DFT results

short-circuited SrRuO$_{3}$/BaTiO$_{3}$/SrRuO$_{3}$ (001) capacitor with a tetragonal P4mm film and RuO$_{2}$-terminated electrodes, 17 cation planes thick, ending in BaO, cubic perovskite SrRuO3 strained to fit the film, abrupt single-domain model, with Sr in place of all the outermost cations at its top interface, at the top electrode / PBEsol with a finer k-mesh on r²SCAN+rVV10 geometries (remark: the same calculation in r2SCAN+rVV10 missed its lab check; sensitive to spin; a band edge may be pinned at the Fermi level; includes any change in the interface's bonding) / change in electron Schottky barrier height on polarization reversal (P away from minus toward the electrode) 0.72 eV